Calculated properties

Q: What does ωB97M-V/SMD//B3LYP-D4 with 12 explicit outer waters give for the dication [Cr(OH)(H₂O)₅]²⁺ in water (geometry: octahedral, multiplicity: 4)?
A: The average combined charge of the outer solvating waters in the intrinsic atomic orbital scheme is 0.64 e.

Q: What does B3LYP-D4/C-PCM give for H₃PO₄-mediated In–P bond scission in the InP model cluster InCl₂(H₂O)-PH₂ in water (3 additional explicit H₂O, etchant at 1 mol L⁻¹, path starting with binding of the new group at the metal center) (remark: this method missed its lab check; the metal has fewer neighbors than in many solids, so may react far more easily than its film; the metal may hold too few waters; ωB97M-V's barriers on metals are below measured ones)?
A: The free energy difference at 25 °C between the two points that fix the ωB97M-V barrier (upper minus lower) is 48.4 kJ mol⁻¹.

Task: estimate the LAK on r2SCAN geometries result for Al-doped In₂O₃ (Ia-3, 6.25% of In sites substituted, 1.9×10²¹ cm⁻³) (neutral dopant in a periodic supercell, site coordinated by 6 O, undoped r2SCAN lattice parameters, site symmetry -3, without SOC) (remark: not checked against measurements; another form is close in energy, and other methods may prefer it).
Answer: no. of free carriers per dopant (host conduction or valence band) 0.00

Task: estimate the CCSD(T)//ωB97X-D3(BJ) result for the gas-phase dissociation SiMe2F → SiMeF + CH3 (remark: not checked against measurements).
Answer: BDE at 0 K 2.30 eV